First-principles data

At the r2SCAN meta-GGA level, chlorargyrite (silver chloride) shows a 1D u_rms(Ag) at 298 K of 0.180 Å and a 1D u_rms(Cl) at 298 K of 0.174 Å.
According to r2SCAN meta-GGA, NiAs-type CrSb in P63/mmc has a 1D u_rms(Cr) at 298 K of 0.078 Å and a 1D u_rms(Sb) at 298 K of 0.079 Å.
According to r2SCAN meta-GGA, IrNd2NaO6 in P2_1/c, monoclinic has a 1D u_rms(Na) at 298 K of 0.086 Å, a 1D u_rms(Nd) at 298 K of 0.077 Å, a 1D u_rms(Ir) at 298 K of 0.059 Å and a 1D u_rms(O) at 298 K of 0.088 Å.
According to r2SCAN+rVV10, Rb3AsSe4 in Pnma has a 1D u_rms(Rb) at 298 K of 0.179 Å, a 1D u_rms(As) at 298 K of 0.129 Å and a 1D u_rms(Se) at 298 K of 0.158 Å.
According to r2SCAN meta-GGA, CsReH5P3O12 in P-1, triclinic has a 1D u_rms(Cs) at 298 K of 0.183 Å, a 1D u_rms(Re) at 298 K of 0.105 Å, a 1D u_rms(H) at 298 K of 0.188 Å, a 1D u_rms(P) at 298 K of 0.123 Å and a 1D u_rms(O) at 298 K of 0.150 Å.
At the r2SCAN meta-GGA level, Ga2ZnGeN4 in I-42m, tetragonal shows a 1D u_rms(Zn) at 298 K of 0.068 Å, a 1D u_rms(Ga) at 298 K of 0.059 Å, a 1D u_rms(Ge) at 298 K of 0.054 Å and a 1D u_rms(N) at 298 K of 0.063 Å.
According to r2SCAN meta-GGA, GaCoHf in P-62m, hexagonal has a 1D u_rms(Hf) at 298 K of 0.067 Å, a 1D u_rms(Co) at 298 K of 0.069 Å and a 1D u_rms(Ga) at 298 K of 0.073 Å.
At the r2SCAN meta-GGA level, Zr2Fe3Ge in P63/mmc shows a 1D u_rms(Zr) at 298 K of 0.066 Å, a 1D u_rms(Fe) at 298 K of 0.064 Å and a 1D u_rms(Ge) at 298 K of 0.066 Å.
At the r2SCAN meta-GGA level, AlNaK2O3 in Cmme, orthorhombic shows a 1D u_rms(K) at 298 K of 0.122 Å, a 1D u_rms(Na) at 298 K of 0.106 Å, a 1D u_rms(Al) at 298 K of 0.072 Å and a 1D u_rms(O) at 298 K of 0.100 Å.
According to r2SCAN meta-GGA, MnNa6S4 in P6_3mc, hexagonal has a 1D u_rms(Na) at 298 K of 0.151 Å, a 1D u_rms(Mn) at 298 K of 0.110 Å and a 1D u_rms(S) at 298 K of 0.123 Å.
At the r2SCAN meta-GGA level, Co2HfAl in Fm-3m shows a 1D u_rms(Co) at 298 K of 0.064 Å, a 1D u_rms(Hf) at 298 K of 0.055 Å and a 1D u_rms(Al) at 298 K of 0.067 Å.
According to r2SCAN+rVV10, Ba2SrGa2As4 in C2/m has a 1D u_rms(Ba) at 298 K of 0.113 Å, a 1D u_rms(Sr) at 298 K of 0.100 Å, a 1D u_rms(Ga) at 298 K of 0.102 Å and a 1D u_rms(As) at 298 K of 0.100 Å.
According to r2SCAN meta-GGA, lithium uranate in Pnma, orthorhombic has a 1D u_rms(Li) at 298 K of 0.147 Å, a 1D u_rms(U) at 298 K of 0.065 Å and a 1D u_rms(O) at 298 K of 0.094 Å.
According to r2SCAN+U, CoNiMgF6 in P-31c, trigonal has a 1D u_rms(Mg) at 298 K of 0.079 Å, a 1D u_rms(Ni) at 298 K of 0.071 Å, a 1D u_rms(Co) at 298 K of 0.079 Å and a 1D u_rms(F) at 298 K of 0.091 Å.
According to r2SCAN meta-GGA, MgSnAs2O8 in C2/m, monoclinic has a 1D u_rms(Mg) at 298 K of 0.088 Å, a 1D u_rms(Sn) at 298 K of 0.066 Å, a 1D u_rms(As) at 298 K of 0.066 Å and a 1D u_rms(O) at 298 K of 0.085 Å.
At the r2SCAN meta-GGA level, PtScP in Pnma, orthorhombic shows a 1D u_rms(Sc) at 298 K of 0.071 Å, a 1D u_rms(Pt) at 298 K of 0.086 Å and a 1D u_rms(P) at 298 K of 0.073 Å.